Calculated properties

| Compound | Case | Functional | Remark | Result |
|---|---|---|---|---|
| clean amorphous HfO₂ | HfCl4 adsorbed on a full inhibitor layer of aniline (bound by aniline → C6H6N* + H*; 1.7 per nm²), less one molecule per cell,, cell footprint 1.19 nm², gas pressure set to 10 Pa | transition-state theory on ωB97M-V//r2SCAN+rVV10 | not checked against measurements; one patch of a glass that a learned potential made; the reference layer relaxed to a lower form; with estimated vibrations | lg θ_eq for molecular adsorption at 250 °C, with no reactions considered 0.0 |
| amorphous SiO₂ dried to 1.4 free OH per nm², with strained Si atoms exposed | reaction [C2H6N]* + Ru(EtCp)2 → EtCp* + [C2H6N]Ru(EtCp) (Ru(EtCp)2 = bis(ethylcyclopentadienyl)ruthenium) at a full inhibitor layer of (dimethylamino)trimethylsilane (bound by SiMe3(NMe2) → SiC3H9* + C2H6N*; 0.7 per nm²), 1.45 nm² supercell | rev-vdW-DF2//r2SCAN+rVV10 | not checked against measurements; a higher saddle may lie on the way; from a constrained structure, not a true saddle; one patch of a glass that a learned potential made; the slab has a lower form | transition-state energy relative to the separated reactants 3.30 eV; activation barrier relative to the adsorbed state 4.27 eV |
| clean tungsten (110) surface | reaction Mo(cht)(CO)3 → Mo(cht)(CO)2* + CO* (Mo(cht)(CO)3 = tricarbonyl(cycloheptatriene)molybdenum) at a full inhibitor layer of pyridine (bound by pyridine → C5H4N* + ½ H2; 4.7 per nm²), 1.48 nm² supercell | optB88-vdW//r2SCAN+rVV10 | not checked against measurements; a higher saddle may lie on the way; the inhibitors move aside, over an unknown barrier | transition-state energy relative to the separated reactants 2.45 eV; activation barrier relative to the adsorbed state 3.21 eV; E_TS(inhibited) − E_TS(uninhibited), each at its best site 7.27 eV |
| clean molybdenum (110) surface | MoO2Cl2 adsorbed on a full inhibitor layer of 1,2,4-triazole (bound by triazole → C2H3N3*; 2.6 per nm²), 1.54 nm² supercell | r2SCAN+rVV10 | - | d_min(Mo_mol–Mo_surf) 2.84 Å |
| clean (100)-oriented TiN surface | reaction C4H11O3Si* + H2 → Si(nBu)(OH)3 + H* at a full inhibitor layer of butyltrihydroxysilane (bound by Si(nBu)(OH)3 → SiC4H11O3* + ½ H2; 5.6 per nm²), cell footprint 1.78 nm², gas pressure set to 10 Pa | transition-state theory on optB88-vdW//r2SCAN+rVV10 | r2SCAN+rVV10 missed its lab check on layers' densities and losses; a higher saddle may lie on the way | activation energy for reaction out of the adsorbed state from the Arrhenius equation at 250 °C 2.97 eV; decadic logarithm of the rate coefficient in s⁻¹ for reaction out of the adsorbed state at 250 °C -18.8; log10(k_−1/s⁻¹) for the reverse step at 250 °C 10.1; log10 of the reaction probability at 250 °C -30.6 |
| clean copper (111) surface | (1-ethyl-1,4-cyclohexadiene)(ethylbenzene)ruthenium adsorbed on a full inhibitor layer of pyridine (bound by pyridine → C5H4N* + ½ H2; 4.7 per nm²), less one molecule per cell,, cell footprint 1.48 nm², gas pressure set to 10 Pa | transition-state theory on rev-vdW-DF2//r2SCAN+rVV10 | not checked against measurements; with estimated vibrations | lg θ_eq for molecular adsorption at 250 °C, with no reactions considered -8.3 |
| bare Ru(0001) | reaction [C4H10O3Si]H* + HfCp(NMe2)3 → [C4H10O3Si]Hf(C5H5)(NMe2)2* + HNMe2 (HfCp(NMe2)3 = (cyclopentadienyl)tris(dimethylamido)hafnium) at a full inhibitor layer of butyltrihydroxysilane (bound by Si(nBu)(OH)3 → SiC4H11O3* + ½ H2; 5.1 per nm²), less one molecule per cell,, 1.57 nm² cell | rev-vdW-DF2//r2SCAN+rVV10 | not checked against measurements; an unconfirmed saddle; the reference layer relaxed to a lower form | transition-state energy relative to the separated reactants 0.89 eV; activation barrier relative to the adsorbed state 1.50 eV |
| clean cobalt (0001) surface | tetrakis(dimethylamido)hafnium adsorbed on a full inhibitor layer of butanal (bound by butanal → C4H7O* + ½ H2; 6.1 per nm²), less one molecule per cell,, cell footprint 1.47 nm², gas pressure set to 10 Pa | transition-state theory on rev-vdW-DF2//r2SCAN+rVV10 | not checked against measurements; the reference layer relaxed to a lower form; with estimated vibrations | lg θ_eq for molecular adsorption at 250 °C, with no reactions considered -10.7 |
| Si(100)-(2×1), with one H on each dimer atom, carrying the product of Si-H* + Ru(cymene)(chd) → Si-Ru(cymene)(chd·H)* | reaction Ru(cymene)(chd·H)* + H2 → RuH(cymene)* + chd·H2, cell footprint 1.18 nm², gas pressure set to 10 Pa | transition-state theory on rev-vdW-DF2//r2SCAN+rVV10 | not checked against measurements; a lower path may exist; the precursor's own reaction is doubtful; the saddle may be that of another motion | activation energy for reaction out of the adsorbed state from the Arrhenius equation at 250 °C 1.04 eV; decadic logarithm of the rate coefficient in s⁻¹ for reaction out of the adsorbed state at 250 °C 2.2; log10(k_−1/s⁻¹) for the reverse step at 250 °C 4.7; log10 of the reaction probability at 250 °C -9.8 |
| amorphous Si₃N₄, surface groups: 4.3 NH₂/nm² + 4.3 NH/nm² | reaction [C6H5O]* + MoCl5 → Cl* + [C6H5O]MoCl4 at a full inhibitor layer of phenol (bound by phenol → C6H5O* + H*; 1.7 per nm²), less one molecule per cell,, 1.16 nm² supercell | HSE06-D3(BJ)//r2SCAN+rVV10 | not checked against measurements; its edge-sharing tetrahedra may be unusually reactive; one patch of a glass that a learned potential made; the slab has a lower form | final-state energy with products adsorbed, relative to reactants at infinite separation -1.06 eV; reaction energy to the fully separated products, referenced to the separated reactants -0.03 eV |
| amorphous Al₂O₃ surface with an OH density of 7.2 nm⁻² | reaction O-H* + MoCl5 → O-MoCl4* + HCl at a full inhibitor layer of 1,2-ethanedithiol (bound by ethanedithiol + OH* → C2H5S2* + H2O; 2.7 per nm²), cell footprint 1.11 nm², gas pressure set to 10 Pa | transition-state theory on rev-vdW-DF2//r2SCAN+rVV10 | not checked against measurements; an unconfirmed saddle; one patch of a glass that a learned potential made; the slab has a lower form; with estimated vibrations | decadic logarithm of the rate coefficient in s⁻¹ for reaction out of the adsorbed state at 400 °C -1.3 |
| amorphous WO₃, OH coverage 4.1 nm⁻² (native WOx model) | reaction C5H13O3Si* + H* → C5H14O3Si at a full inhibitor layer of trimethoxy(propyl)silane (bound by Si(nPr)(OMe)3 + H* → SiC5H13O2* + CH4O; 2.0 per nm²), 1.46 nm² supercell | transition-state theory on rev-vdW-DF2//r2SCAN+rVV10 | r2SCAN+rVV10 missed its lab check on layers' densities and losses; one patch of a glass that a learned potential made; other bonds change too; the reference surface relaxed to a lower form | E_a for desorption of the gaseous product (Arrhenius, 250 °C) 1.51 eV; log10[k_des(product) (s⁻¹)] at 250 °C 5.9 |